formula, space group, functional, result
B2 Ba3 O6, C2/c, PBEsol, enthalpy of formation -2.87 eV atom⁻¹
zirconium vanadium arsenide ZrVAs, I4/mmm, r²SCAN, elastic shear modulus 73 GPa; Young's modulus E 192 GPa
CrNiP2, P21/m, r²SCAN, D_calc 5.87 g/cc; atomization energy per atom 4.19 eV atom⁻¹; density of states at the Fermi energy 0.424 per eV per atom
magnesium manganese telluride MgMn3Te4, Pmma, r2SCAN+rVV10, maximal altermagnetic spin-splitting energy 0.30 eV; mean altermagnetic band splitting 0.042 eV; E(lowest non-altermagnetic order) − E(lowest altermagnetic order) -0.2 meV per magnetic atom